[a constant relaxation time in r²SCAN with spin-orbit coupling] RbLiCd2Bi2 (space group P-3m1), temperature: 600, doping: 20: n-type Seebeck coefficient S (CRTA, n = 10²⁰ cm⁻³, T = 600 K) = -70 uV/K, S (p-type, 10²⁰ cm⁻³, 600 K, constant τ) = 98 uV/K